Computed values

HSE06 on r2SCAN geometries predicts that an In atom (bonded to 5 O at 2.07 to 2.26 Å) in amorphous In2O3 (defect-free, quenched sample 1) (remark: such values missed their lab check, which had only other elements; a learned potential made the glass) has a ¹¹⁵In nuclear quadrupole coupling constant (C_Q) of 182 MHz.